Within evGW@r2SCAN, Li$_2$NaTaSe$_2$S$_2$ [Fmm2, No. 42] is found to have a computed E$_g$ of 4.64 eV. Within rev-vdW-DF2, mercury(II) bromide [Cmc2$_1$, No. 36] (external pressure of 3 GPa) is found to have a computed E$_g$ of 1.33 eV. Experimentally, HgBr2 (Cmc21) at ambient pressure has a band gap of 3.5 eV. Cu8Ti3 [C2/m] was studied in r²SCAN, where its mass per unit volume equals 7.667 g/cc, its avg. NN distance r$_{NN}$ equals 2.560 Å, its unit cell dimension a equals 7.993 Å, its unit-cell parameter b equals 3.804 Å, its lattice parameter c equals 9.775 Å and its angle β between the conventional lattice vectors a and c equals 108.1 degrees. RuCo2Ni [Cm] (+3% biaxial strain in the (010) plane) was studied in PBEsol+DMFT, where its long-time d-shell moment in the paramagnet (maximum over sites) equals 0.757 Bohr magnetons, its largest equal-time local magnetic moment of any d shell equals 1.631 Bohr magnetons and its quasiparticle mass renormalization equals 2.040. LaLiCdAs2 [P3m1] was studied in r²SCAN, where its formation enthalpy equals -1.10 eV atom⁻¹. Ag$_2$CdSTe [P3m1, No. 156] was studied in r²SCAN (remark: without LO-TO splitting), where its highest phonon wavenumber at q = 0 (without LO–TO splitting) equals 267 cm⁻¹. plutonium [Fddd, No. 70] ((010) biaxial strain, ε = +3.6%) was studied in r²SCAN (remark: doubtful; without LO-TO splitting), where its highest phonon wavenumber at q = 0 (without LO–TO splitting) equals 178 cm⁻¹. Within r²SCAN, In3PAs2 [I-4m2] is found to have a softest optical mode frequency at q = 0 (negative if unstable) of 54.02 cm⁻¹. KMg2F5 [Immm] was studied in HSE, where its computed E$_g$ equals 8.86 eV. Mo$_3$VS$_8$ [P$\bar{6}$m2, No. 187] (external pressure of 3 GPa) was studied in HSE06+D3(BJ), where its maximum site-projected spin moment equals 1.073 Bohr magnetons. Zr$_4$CrCN$_4$ [I4mm, No. 107] was studied in GGA-PBEsol, where its mass per unit volume equals 6.972 g/cc, its avg. NN distance r$_{NN}$ equals 2.174 Å, its unit cell dimension a equals 3.208 Å, its lattice parameter c equals 22.45 Å and its average Zr-site bond length (6 nearest neighbors) equals 2.272 Å. Within HSE, SnZn$_3$Se$_4$ [I4/mmm, No. 139] is found to have a computed E$_g$ of 0.00 eV. Au2Al [Immm] (on the lattice of Cd2Al) was studied in GGA-PBEsol, where its average Au-site bond length (12 nearest neighbors) equals 3.058 Å. Mo$_2$IrO$_6$ [P$\bar{3}$m1, No. 164] was studied in r²SCAN (remark: not the ground state), where its unit cell dimension a equals 3.515 Å, its lattice parameter c equals 8.354 Å, its mass per unit volume equals 8.918 g/cc, its avg. NN distance r$_{NN}$ equals 2.100 Å, its shortest Mo–neighbor distance in the first coordination shell equals 2.113 Å and its distance from molybdenum to the furthest atom in its first coordination sphere equals 2.148 Å. Ba$_2$Pt$_4$GeSb$_3$ [P$\bar{4}$m2, No. 115] was studied in LAK (remark: doubtful: it includes the strain energy of another functional's geometry), where its formation enthalpy equals -0.83 eV atom⁻¹. CuNiO$_2$ [Pmmm, No. 47] (uniaxial strain ∥ [010]: -0.5%) was studied in r²SCAN, where its near-Fermi-level density of states (DOS, window half-width ≈ 0.4 eV) equals 0.496 states/eV per atom, its energy relative to the unstrained structure equals 0.177 meV/atom and its axial stress under uniaxial loading (tensile positive) equals -1.016 GPa.